Simulation summary

Calculations on Ba2CrO4 (space group P21/c) with HSE06 hybrid DFT yield an ε∞ of 3.74, a refractive index of 1.93, an optical birefringence of 0.078, a normal-incidence reflectivity from ε∞ of 0.101 and an electronic part of the polarisability (αel) of 13.6 Å³ per formula unit.
Calculations on SrAgF4 (space group I4/mcm) with r2SCAN meta-GGA yield a volume per atom of 15.4 Å3/atom.